compound, symmetry, case, theory, ionization energy [eV]
monoclinic bismuth pyrotitanate (Bi₂Ti₂O₇), #4, (001) surface, DFT-r2SCAN, 5.97